DFT results

Formula, Space group, System, Theory, Remark, Result
InGa₃AlN₅, "Cm, monoclinic", +3% uniaxial strain parallel to [100], GGA-PBE, -, conduction-band effective mass 0.13 m_0
GaAl₂BN₄, "Pm, monoclinic", under 6 GPa, HSE06@PBE, -, calculated minimum vertical band gap 4.730 eV
CsTlTiH₆, "P3m1, trigonal", -, GGA-PBEsol, -, static εr 25
Hf3Si3N8, R3, -, revPBE, doubtful: it includes the strain energy of another functional's geometry, ΔHf -1.1 eV per atom
AgCu2Sn, F-43m, -, PET-OMat-S (machine-learned potential), -, C11 81.85 GPa; C12 100.6 GPa; C44 22.11 GPa
MoSiC₂, "P3m1, trigonal", -, GGA-PBEsol, without LO-TO splitting, highest optical phonon frequency at Γ 777 cm-1
TaNi₆Ge₃Si₃, "P6̄m2, hexagonal", -, SCAN, "doubtful: the average over energy may be far from the value at the Fermi level itself, and can even change the other way", average DOS within approximately ±0.4 eV of the Fermi level 0.510 states/eV per atom
Al₂PAs, "Pm, monoclinic", +1.6% uniaxial strain parallel to [010], RPBE, -, calculated minimum vertical band gap 1.408 eV